Q: What does HSE06 give for CsNaO8BrCl (R3m, no. 160)?
A: The crystal density is 3.268 g/cm³, the average nearest-neighbour interatomic distance is 1.740 angstrom, the a is 5.766 angstrom, the unit-cell parameter c is 21.14 angstrom and the average Na-site bond length (6 nearest neighbors) is 2.567 angstrom.

Q: What does PBEsol give for SrPdCu4 (P-6m2, no. 187) (+0.75% biaxial strain in the (0001) plane) (remark: doubtful: the k-mesh, or the interpolation on it, may be too coarse)?
A: The near-Fermi-level density of states (DOS, window half-width ≈ 0.2 eV) is 0.291 states/eV per atom.

Task: estimate the EAM (force field) result for Pt2NiAgCo8 (P2/m).
Answer: volume per atom 12.1 Å3/atom

Q: What does PBEsol give for AlGa4NP4 (P1) (-1.6% biaxial strain in the (001) plane)?
A: The CBM effective mass is 0.34 m0.

Task: estimate the HISS result for C3H6S (P21/c) (remark: doubtful).
Answer: hole effective mass (harmonic mean over directions) 3.844 m0

Q: What does PBEsol give for CoIrNi2Si4 (Pmm2, no. 25)?
A: The crystal density is 8.473 g/cm³, the average nearest-neighbour interatomic distance is 2.326 angstrom, the a is 2.884 angstrom, the cell parameter along the b axis is 3.391 angstrom, the unit-cell parameter c is 9.637 angstrom and the average Ir-site bond length (10 nearest neighbors) is 2.590 angstrom.

Q: What does mBEEF give for Nb6MoCo (Pmmm)?
A: The theoretical VBM–CBM gap is 0.00 eV.

Task: estimate the revTPSS result for HfTe (I41md).
Answer: volume per atom 22.9 Å3/atom